DFT results

r²SCAN gives RbSO3F in #62 an electron effective mass along [100] of 0.56 m_0, an effective electron mass in the c direction of 0.57 m_0 and an electron effective mass me* along the b direction of 0.59 m_0. r²SCAN+U predicts that LaCuZnFeO6 in #7 has a NN Fe–O separation of 1.80 Å, a NN Cu–O separation of 1.83 Å, a NN Zn–O separation of 1.99 Å and a NN La–O separation of 2.29 Å. r²SCAN+U predicts that CoCrO3 in #148 has a me* of 4.50 m_0. r²SCAN predicts that Ni2MnSe4 in #12 has a density of states at the Fermi level of 0.49 per eV per atom. r²SCAN predicts that VNi2Zn in #225 has a m(V) of 0.67 Bohr magnetons and a m(Ni) of 0.26 Bohr magnetons. r²SCAN predicts that V3Ni12Al in #123 has a cell volume per atom of 10.9 Å^3/atom. r²SCAN gives Ta3Ru4Ga in P4/mmm a zz component of the Ru electric-field-gradient tensor in its principal axis system of 2.02 ×10²¹ V/m², a (Vxx − Vyy)/Vzz at the Ru site of 0.15, a Ru quadrupolar coupling constant CQ (absolute value) of 22.5 MHz, a position of the highest-frequency peak in the ruthenium NQR spectrum of 6.72 MHz, a zz component of the Ga electric-field-gradient tensor in its principal axis system of 0.79 ×10²¹ V/m² and a (Vxx − Vyy)/Vzz at the Ga site of 0.00. r²SCAN predicts that Sc6MnSn2 in #189 has an abs(m_spin) on Sc (SOC) of 0.37 Bohr magnetons, an abs(m_spin) on Mn (SOC) of 3.48 Bohr magnetons and a total spin moment M_spin with spin–orbit coupling (SOC) of 0.47 μB per formula unit.